Computed values

orthorhombic NdWN3 [#33] was studied in HSE06 (remark: 4f levels left out), where its calculated minimum direct energy gap equals 1.79 eV.
monoclinic SrYTiN3 [#15] was studied in HSE06, where its calculated minimum direct energy gap equals 3.01 eV.
Within HSE06, tetragonal Nd2LuGa5O12 [#122] (remark: 4f levels left out) is found to have a calculated minimum direct energy gap of 5.03 eV.
Within HSE06, cubic WN2 [#227] is found to have a calculated minimum direct energy gap of 1.42 eV, a calculated band-gap energy (incl. SOC) of 1.37 eV, a crystal density of 4.62 g/cm^3 and an E_compound − E_competing phases of 206 meV atom⁻¹. Experiment gives WN2 (hexagonal) a density of 7700 kg/m³, or 7.7 g/cm³.
Within HSE06+D3, KHTe [Pbca] is found to have a calculated minimum direct energy gap of 3.33 eV, a crystal density of 3.28 g/cm^3 and an E_compound − E_competing phases of 91 meV atom⁻¹.
Within HSE06, rhombohedral CoRh3O6 [#146] is found to have a calculated minimum direct energy gap of 2.55 eV and a calculated band-gap energy (incl. SOC) of 2.46 eV.
orthorhombic Mg2C3 [#58] was studied in HSE06, where its calculated minimum direct energy gap equals 3.51 eV.
trigonal WBSe3 [#164] was studied in HSE06+D3, where its calculated minimum direct energy gap equals 2.25 eV, its calculated band-gap energy (incl. SOC) equals 1.39 eV, its crystal density equals 8.20 g/cm^3 and its E_compound − E_competing phases equals 9 meV atom⁻¹.
Within HSE06, orthorhombic Tl2SrTiS4 [#18] is found to have a calculated minimum direct energy gap of 2.84 eV and a calculated band-gap energy (incl. SOC) of 2.48 eV.
MnGeO4 [P21/c] was studied in HSE06, where its calculated minimum direct energy gap equals 2.66 eV and its calculated band-gap energy (incl. SOC) equals 2.66 eV.
Within r²SCAN+U, Lu3Cu6ScIn2O12 [P-31m] is found to have a calculated minimum direct energy gap of 1.89 eV and a calculated band-gap energy (incl. SOC) of 1.85 eV.
Within HSE06+D3, cubic Na2MgSi [#216] is found to have a calculated minimum direct energy gap of 1.54 eV, a crystal density of 2.14 g/cm^3 and an E_compound − E_competing phases of 22 meV atom⁻¹.